Computed values

[RPBE//r²SCAN+rVV10] SnF4(001), reaction Sn* + 4 F* + 2 THF(g) → Sn vacancy + SnF4(THF)2(g) at a top Sn atom (originally bonded to 6 F), A = 1.65 nm² per surface cell (remark: not checked against measurements): overall reaction energy per atom removed = 0.70 eV
[ωB97M-V//r²SCAN+rVV10] α-AlF3(01-12) with one added AlF3 unit, reaction Al* + 3 F* + 2 CH3COOH(g) → AlF(CH3COO)2(g) + 2 HF(g) at the added Al atom (originally bonded to 5 F), 1.92 nm² cell (remark: r2SCAN+rVV10 missed its lab check on which materials etch): overall reaction energy per atom removed = 2.89 eV
[ωB97M-V//r²SCAN+rVV10] La2O3(s) (P-3m1), etch reaction 1/2 La2O3(s) + 3 HCl(g) + CO(g) → LaCl3(CO)(g) + 1.5 H2O(g) (remark: only r2SCAN+rVV10 has a lab check's verdict): overall reaction energy per atom removed = 0.19 eV
[RPBE//r²SCAN+rVV10] Al2O3(s) (R-3c), etch reaction 1/2 Al2O3(s) + 3 HCl(g) + THF(g) → AlCl3(THF)(g) + 1.5 H2O(g) (remark: only r2SCAN+rVV10 has a lab check's verdict): overall reaction energy per atom removed = -0.60 eV
[HSE06-D3(BJ)//r²SCAN+rVV10] InF3(s) (R-3c), etch reaction InF3(s) + 2 PEt3(g) → InF3(PEt3)2(g) (remark: only r2SCAN+rVV10 has a lab check's verdict): overall reaction energy per atom removed = 0.30 eV
[RPBE//r²SCAN+rVV10] bulk Y2O3 (Ia-3), etch reaction 1/2 Y2O3(s) + 3 CH3OH(g) → Y(OCH3)3(g) + 1.5 H2O(g) (remark: only r2SCAN+rVV10 has a lab check's verdict): overall reaction energy per atom removed = 1.82 eV
[HSE06-D3(BJ)//r²SCAN+rVV10] SrF2(s) (Fm-3m), etch reaction SrF2(s) + 2 PEt3(g) → SrF2(PEt3)2(g) (remark: only r2SCAN+rVV10 has a lab check's verdict): overall reaction energy per atom removed = 2.92 eV
[r²SCAN+rVV10] bare monoclinic ZrO2(-111), reaction Zr* + 4 CH3COOH(g) → Zr vacancy holding 4 H + Zr(CH3COO)4(g) at a top Zr atom (originally bonded to 6 O), 1.33 nm² cell (remark: this method missed its lab check on which materials etch): overall reaction energy per atom removed = -2.10 eV
[RPBE//r²SCAN+rVV10] CaF2(111), reaction Ca* + 2 F* + 2 C2H6(g) → Ca vacancy + Ca(C2H5)2(g) + 2 HF(g) at a top Ca atom (originally bonded to 7 F), A = 1.52 nm² per surface cell (remark: r2SCAN+rVV10 missed its lab check on which materials etch): overall reaction energy per atom removed = 10.51 eV
[rev-vdW-DF2//r²SCAN+rVV10] GaF3(01-12) surface at a six-coordinate site, reaction Ga* + 3 F* + 3 SiBr4(g) → Ga vacancy + GaBr3(g) + 3 SiFBr3(g) at a top Ga atom (originally bonded to 6 F), A = 2.01 nm² per surface cell (remark: r2SCAN+rVV10 missed its lab check on which materials etch): overall reaction energy per atom removed = 0.65 eV